ordered Cd<sub>0.5</sub>Hg<sub>0.5</sub>Te in P3m1, P3m1 order with 50% unlike pairs / Stillinger-Weber (force field) / volume per atom: 34 Å3/atom
Ba2ZrTiO6 in Pmm2, started as Pm / MACE-MPA-0+D3(BJ) (machine-learned potential) / volume per atom: 14 Å3/atom
CuSnO<sub>2</sub> in P4mm / PBE+D3(BJ) / volume per atom: 15 Å3/atom
Co5Ge2Si3 in C2/m, -1.5% biaxial strain in the (001) plane / PBEsol / volume per atom: 11 Å3/atom
Cd<sub>4</sub>Zn<sub>2</sub>SSe<sub>5</sub> in P3m1, -1% biaxial strain in the (0001) plane / PBEsol / volume per atom: 25 Å3/atom
WMoO6 in P21/m, +2% biaxial strain in the (001) plane / PET-MAD-S 1.6 (machine-learned potential) / volume per atom: 14 Å3/atom
InGa5P6 in Cm / GFN1-xTB (tight binding) / volume per atom: 23 Å3/atom
Hf2ZrTiS8 in P-42m / MACE-MPA-0 (machine-learned potential) / volume per atom: 20 Å3/atom